{"compound": "NiSiO3", "space_group": "C2/c", "method": "r²SCAN+U", "bulk modulus [GPa]": 125}
{"compound": "Hg3K2Ge2Se8", "space_group": "Aea2", "method": "r2SCAN", "bulk modulus [GPa]": 17}
{"compound": "enargite Cu3AsS4", "method": "r²SCAN+rVV10", "bulk modulus [GPa]": 86}
{"compound": "FeUSi", "space_group": "Pnma", "method": "r2SCAN", "bulk modulus [GPa]": 88}
{"compound": "GaFeMn14", "space_group": "Cmmm", "method": "r2SCAN", "bulk modulus [GPa]": 86}
{"compound": "Rh2Mo", "space_group": "Pnma", "method": "r2SCAN", "bulk modulus [GPa]": 291}
{"compound": "TaCu2RbTe4", "space_group": "Ama2", "method": "r2SCAN", "bulk modulus [GPa]": 19}
{"compound": "ZnNi6Pr12", "space_group": "Im-3", "method": "r2SCAN", "bulk modulus [GPa]": 45}
{"compound": "W8Sn5O22", "space_group": "P63/m", "method": "r2SCAN", "bulk modulus [GPa]": 73}
{"compound": "ordered Mg1.5Zn0.5Au", "space_group": "Cmmm", "method": "r2SCAN", "bulk modulus [GPa]": 79}
{"compound": "Li6MgSn2", "space_group": "Pnnm", "method": "r2SCAN", "bulk modulus [GPa]": 31}
{"compound": "In3ZnNa2", "space_group": "Cm", "method": "r2SCAN", "bulk modulus [GPa]": 31}